First-principles data

Calculations on the etch step (*As)2(*AsH)InBr → the surface without it + InBr(g) (InBr leaving; once the site has reacted with 1 HBr) on bare InAs(110) (1.57 nm² cell) with r²SCAN+rVV10 (remark: the saddle covers only part of the step) yield an In–As separation at the saddle point (shortest of 3 bonds broken in the reaction) of 2.89 Å, an In–As separation at the saddle point (longest of 3 bonds broken in the reaction) of 4.06 Å and a lower bound on the imaginary frequency of the transition state of 37 cm-1.